{"compound": "bare Ta(110)", "system": "surface Ta atom (bonded to H and 10 Ta, and to C and Al of the adsorbate; 0.1 Å above the adsorbate-free surface's top heavy atom) beside reacted AlMe2Cl (split into C2H5Al (on Ta), H (on Ta) and Cl (on Ta)), coverage 0.81 per nm²", "method": "r2SCAN+rVV10", "remark": "other products may be lower", "d_Ta-H [angstrom]": 2.23, "shortest Ta-Ta bond distance [angstrom]": 2.79, "maximum bond distance r_max(Ta–Ta) [angstrom]": 3.40, "interatomic distance of the Ta-C bond (substrate to adsorbate) [angstrom]": 2.12, "interatomic distance of the Ta-Al bond (substrate to adsorbate) [angstrom]": 2.70}